We ran HSE on RaCaMo2O8 (radium calcium molybdenum oxide) in P-3m1 and found that its net magnetic moment μ is 0.00 μB/atom.
When Ac2O3 in P-3m1 is calculated with r2SCAN+rVV10, the net magnetic moment μ is 0.00 μB/atom.
When ZrSeS in P-3m1 is calculated with r2SCAN+rVV10, the formation energy per atom is -1.68 eV per atom.
When KCoMn2O6 (potassium cobalt manganese oxide) in Cmcm is calculated with r2SCAN+U (remark: the magnetic order is undecided), the maximum local magnetic moment is 2.66 μ_B, the saturation magnetization is 0.52 T and the energy of the lowest non-ferromagnetic order relative to the ferromagnetic state is 0.0 meV per magnetic atom.